ZrTiSe2Te2, sheet, +3% biaxial strain in its plane; r²SCAN (remark: doubtful); ΔE vs. the undeformed cell: 15.43 meV atom⁻¹
TaNbCo4 in R-3m, +4.5% biaxial strain in the (0001) plane; GGA-PBEsol (remark: doubtful); ΔE vs. the undeformed cell: 66.22 meV atom⁻¹